Computed values

Q: What does PET-OMat-S (machine-learned potential) give for Ba2Mg4Te5S (space group C2)?
A: The max. Γ phonon freq. (computed cell) is 263.6 cm-1 and the mixing energy relative to BaMg2S3 and BaMg2Te3 in the Immm structure is 14.13 meV per atom.

Task: estimate the PET-OMAD-S (machine-learned potential) result for As4 Hf3 Ti4 Zr1 (space group Amm2, orthorhombic).
Answer: max. Γ phonon freq. (computed cell) 336.2 cm-1 and mixing energy relative to ZrTiAs and HfTiAs in the I4/mmm structure 0.119 meV per atom

Q: What does PET-MAD-S 1.6 (machine-learned potential) give for Ag7 Au2 Cu6 (space group R3, rhombohedral)?
A: The max. Γ phonon freq. (computed cell) is 217.8 cm-1 and the mixing energy relative to Au3Cu2 and Ag3Cu2 in the P-3m1 structure is -14.45 meV per atom.

Q: What does DFT (PBEsol) give for Pb1 Se2 Sn3 Te2 (space group Fmm2, orthorhombic)?
A: The max. Γ phonon freq. (computed cell) is 115.2 cm-1 and the mixing energy relative to Pb2SeTe and Sn2SeTe in the Pmm2 structure is 6.373 meV per atom.

Task: estimate the PET-MAD-S 1.6 (machine-learned potential) result for Bi2SbAu3F18 (space group Immm).
Answer: max. Γ phonon freq. (computed cell) 686.3 cm-1

Task: estimate the DFT (PBEsol) result for In1 Mg4 Pt4 Zn3 (space group P-43m, cubic).
Answer: max. Γ phonon freq. (computed cell) 276.8 cm-1

Task: estimate the DFT-LDA result for Se1 Sn2 Te1 (space group P4/mmm, tetragonal) (remark: doubtful: differences from other cells or methods may come from unequal k-meshes, smearings or other settings).
Answer: max. Γ phonon freq. (computed cell) 118.5 cm-1

Q: What does DFT (PBEsol) give for Cs2 F6 Si1 (space group Fm-3m, cubic)?
A: The max. Γ phonon freq. (computed cell) is 708.5 cm-1.